Calculated properties

Compound, Space group, Case, Method, Surface energy [J/m²]
rhombohedral BiFeO3, R3c, (01-12) surface, r²SCAN, 0.69
(111)-oriented L12 MnZn₃ surface, #221, -, r²SCAN, 1.09